When TiOF (titanium(III) oxyfluoride) (P4/mmm) is calculated with DFT-r2SCAN, the shear modulus is 104 GPa and the Young's modulus is 266 GPa.
We ran DFT-r2SCAN on a (211)-oriented surface of LiCuIn4 (I422) and found that its surface energy is 0.51 J/m².
We ran r²SCAN+rVV10 on a (20-1)-oriented surface of Bi3InSn2Se8 (C2/m) and found that its surface energy is 0.36 J/m².
When Ca23MgSn4O32 (Cmmm) is calculated with r²SCANh, the volume is 14.2 Å³ per atom.
We ran DFT-PBEsol on a (10-11)-oriented surface of La3Ir2 (R-3) and found that its work function is 2.87 eV.
We ran DFT-HSE06 on TlPb2TaO6 (C2/m) and found that its calculated least direct gap is 2.80 eV, its calculated band gap with spin-orbit coupling is 2.54 eV, its density is 10.47 g/cm³ and its energy above competing phases is 78 meV/atom.
When Ni2RhS4 (Imma) is calculated with DFT-r2SCAN, the net moment is 0.04 μB per atom.
We ran DD-r²SCANH on P4O7S (P-1) and found that its excess of the least direct gap over the band gap by DD-r2SCANH is 0.17 eV.
When a (150)-oriented surface of Zr3GaC (Cmcm) is calculated with DFT-r2SCAN, the surface energy is 1.98 J/m².
When Y31TiAg32 (Im-3m) is calculated with DFT (LDA), the volume is 22.0 Å³ per atom.
We ran HSE06+D3 on Sc2Te5O13 (P-1) and found that its energy of formation is -1.73 eV per atom.
We ran DFT-r2SCAN on RbLiSe (P4/nmm) and found that its energy of formation is -1.38 eV per atom.
We ran DFT-r2SCAN on CaLaPt2 (Amm2) and found that its shear modulus is 29 GPa and its Young's modulus is 78 GPa.
We ran DFT-r2SCAN on a (10-1)-oriented surface of Ag18MnN6Se5O18 (P1) and found that its surface energy is 0.49 J/m².
When Li2NbO3 (Immm) is calculated with DFT-r2SCAN, the energy of formation is -2.54 eV per atom.
We ran DFT-r2SCAN on CaLaFeTiO6 (Pc) and found that its volume is 11.7 Å³ per atom.
When La2Mg7 (R-3m) is calculated with r²SCAN+rVV10, the density is 3.08 g/cm³, the energy above competing phases is 43 meV/atom, the cohesive energy is 2.45 eV/atom and the states at Fermi level is 0.73 per eV per atom.
When a (213)-oriented surface of Ni2CuIn (I4/mmm) (non-spin-polarized) is calculated with DFT-r2SCAN, the surface energy is 1.64 J/m².
When PbBi2S4 (R-3m) is calculated with HSE06+D3, the net moment is 0.00 μB per atom.
We ran DFT-r2SCAN on a (112)-oriented surface of HfVSi (P4/nmm) and found that its work function is 3.97 eV.
When the (0001) surface of SrPd6As4 (P-6m2) is calculated with the study of adsorption in the RPA (on RPBE's orbitals and structures), the energy of CO on one atom less that at its best other site, in the RPA is 0.05 eV.
We ran r²SCAN+rVV10 on In2GeSe4 (I222) and found that its density is 5.06 g/cm³, its energy above competing phases is 126 meV/atom and its cohesive energy is 3.32 eV/atom.
We ran the study of a defect (r²SCAN, against HSE06's band edges, with one trapped carrier's self-interaction removed) on a magnesium interstitial in Bi14Mo5O36 (C2) and found that its defect's formation energy in mid-gap, under the growth that favours it is 0.78 eV and its interstitial's formation energy in mid-gap, from its element is -2.98 eV.
When the (100) surface of Ru (Fm-3m) (sites: 2) is calculated with the study of adsorption in the RPA (on RPBE's orbitals and structures), the energy of CO on one atom less that at its best other site, in the RPA is -0.10 eV.
When GaAlCl4 (Pnna) is calculated with r²SCAN+rVV10, the energy of formation is -1.52 eV per atom.
We ran DFT-r2SCAN on Ca2Ir3Al9 (Cmcm) and found that its bulk modulus is 120 GPa.
When MoCr11Si24 (F222) is calculated with r²SCANh, the density is 5.34 g/cm³ and the energy above competing phases is 42 meV/atom.
We ran DFT-r2SCAN on a (311)-oriented surface of Nb3Cr3C (Fd-3m) (non-spin-polarized) and found that its surface energy is 3.21 J/m².
When the (001) surface of Pd7Te3 (C2/m) is calculated with DFT-r2SCAN (remark: perhaps lowered by a distortion), the surface energy is 0.44 J/m².
We ran DFT-r2SCAN on La2CuSi2 (C2/m) and found that its density is 5.73 g/cm³, its energy above competing phases is 30 meV/atom, its cohesive energy is 4.92 eV/atom and its states at Fermi level is 0.58 per eV per atom.
When the (11-1) surface of InRuO4 (P21/c) is calculated with DFT-r2SCAN, the surface energy is 0.97 J/m².
We ran the study of a defect in HSE06 (with r²SCAN's lattice and size correction) on mercury-site thallium in AgHgPO4 (Fdd2) and found that its defect's donor level by HSE06, below the conduction-band bottom is 0.85 eV, its defect's acceptor level by HSE06, above the valence-band top is 1.14 eV and its defect's deepest level by HSE06, from the nearer band edge is 0.85 eV.